DFT results

According to r2SCAN+rVV10, MoW3Te8 (space group Imm2) has a volume per atom of 26 Å³ per atom.